Simulation summary

formula  symmetry  system  theory  result
Nb₂O₁₅Sr₄Ti₃  #166  -  DD-r2SCANH with spin-orbit coupling  excess of the least direct gap over the band gap by DD-r2SCANH 0.07 eV
Cu₃K₅O₄  #2  -  r2SCAN+U  calculated band gap 1.51 eV
BeRuSi  #153  temperature: 300  Boltzmann equation in PET-MAD, on a structure that the potential relaxed and DFT didn't  share of the lattice thermal conductivity that is tunnelling between modes at 300 K by the Boltzmann equation in a learned potential 1.22 %; share of the heat-carrying phonons' scattering that is by four-phonon collisions at 300 K by the Boltzmann equation in a learned potential 2.6 %; free path beyond which half of the heat is carried at 300 K by the Boltzmann equation in a learned potential 51.0 nm; lattice thermal conductivity along a at 300 K by the Boltzmann equation in a learned potential 16.11 W/(m K); lattice thermal conductivity along b at 300 K by the Boltzmann equation in a learned potential 16.11 W/(m K); lattice thermal conductivity along c at 300 K by the Boltzmann equation in a learned potential 17.48 W/(m K)
ScIn(OCN)₂(OH)₄  #1  -  HSE06  net moment 0.00 μB per atom
Ag₂Mg₅Sb₄  #111  (110)-oriented surface  r²SCAN  surface energy 0.47 J/m²
GeSi11C12  Pm  -  DD-r2SCANH with spin-orbit coupling  calculated band gap 3.45 eV
BeMg₃S₄  #31  -  r²SCAN  shear modulus 27 GPa; Young's modulus 72 GPa
Zn2I3Cl3  C2  -  r2SCANh, of the electrons alone, at long wavelengths  birefringence 0.591; refractive index 1.905
As₃BeGa₄Na₂Ni  #160  -  r2SCAN, harmonic  lowest optical phonon at Γ (negative if imaginary) by r2SCAN 38 cm⁻¹; highest phonon at Γ without the LO shift by r2SCAN 512 cm⁻¹; lowest phonon among the waves that double the cell (negative if imaginary) by r2SCAN 14 cm⁻¹; most imaginary phonon (negative, or 0 if there is none) by r2SCAN 0 cm⁻¹; top of the phonon spectrum by r2SCAN 544 cm⁻¹; mean phonon frequency by r2SCAN 184 cm⁻¹
ordered Sn₂SiTe₀.₂₅Se₁.₂₅S₂.₅  #1  (021)-oriented surface  r2SCAN+rVV10  surface energy 0.27 J/m²
As₂GeTe₄  #8  (001)-oriented surface  r2SCAN+rVV10  surface energy 0.18 J/m²
NaTlO2  R-3m  -  r²SCAN  bulk modulus 89 GPa
SbTe₃Y₄  #221  -  r²SCAN  volume 29.4 Å³ per atom
Cs₂Se₂Te  #36  (201)-oriented surface  r2SCAN+rVV10  surface energy 0.33 J/m²
B₂CoMnW₂  #31  gap: HSE06, wavelength: 365, period: 100, width: 30, height: 150  Meep, on r2SCAN  wire-grid extinction ratio at 365 nm 36.7 dB; wire-grid transmittance at 365 nm 64 %
Tl4In8SnSi2Te19  C2  -  r2SCAN+rVV10  shear modulus 10 GPa; Young's modulus 26 GPa